First-principles data

| Crystal | Symmetry | Case | Method | Computed band gap [eV] | observed |
|---|---|---|---|---|---|
| C$_{2}$H$_{6}$S$_{2}$ | P2$_{1}$2$_{1}$2$_{1}$ | - | HSE06+D3(BJ) | 5.29 | - |
| KAg3ZrSe2S2 | Cmm2 | +3% biaxial strain in the (001) plane, other dimensions held | HSE | 2.12 | - |
| LaAlO | P4/nmm | +2% biaxial strain in the (001) plane | HSE | 0.00 | - |
| InNi4Ga3 | R-3m | +4.5% uniaxial strain along [11-20], other dimensions held | GGA-PBEsol | 0.00 | - |
| LuWO4 | C2/c | - | vdW-DF | 0.00 | - |
| Zn$_{5}$SeTe$_{4}$ | I$\bar{4}$m2 | - | r²SCAN | 1.65 | - |
| ilmenite-type ZnSiO$_{3}$ | - | -1% (10$\bar{1}$0) biaxial strain | PBEsol+D3 | 4.11 | - |
| SiC | P6$_{3}$/mmc | - | HSE | 1.67 | SiC (hexagonal, P63mc): band gap 3.26 eV |
| MgZnSe$_{2}$ | Pmc2$_{1}$ | - | mBJ | 3.29 | - |
| ZrPd$_{2}$Ga | Fm$\bar{3}$m | - | HSEsol | 0.00 | - |
| Ce3FeIn | Pm-3m | - | r²SCAN | 0.00 | - |
| In2W3O12 | Pbcn | - | WC | 4.24 | - |
| KNaMnH6 | I-4m2 | - | r²SCAN | 3.33 | - |
| ZnMg$_{5}$Se$_{4}$Te$_{2}$ | P3m1 | - | r²SCAN | 1.35 | - |
| VSn | I4/mmm | - | OFR2 | 0.00 | - |
| Rh4Ni3PtGe4 | P-43m | at 12 GPa | OFR2 | 0.00 | - |
| Cd$_{3}$SbBr$_{3}$ | Pm | - | GGA-PBEsol | 0.56 | - |
| In$_{3}$Bi$_{6}$SbAs$_{2}$ | C2/m | - | r²SCAN | 0.00 | - |
| CdSnS | P3m1 | +2.4% equibiaxial strain in (0001), other strain components zero | HSE12s | 0.00 | - |
| Ta6MoW4Ir | Imm2 | - | HSE | 0.00 | - |
| MgHg$_{3}$Se$_{3}$Te | Amm2 | - | HSE | 0.43 | - |
| NiAg2CuSn4 | C2/m | - | HISS | 0.00 | - |
| Be$_{2}$SnSiPAs$_{3}$ | P1 | - | HSE | 1.36 | - |
| LiFe2B2 | I4/mmm | - | DFT-LDA | 0.00 | - |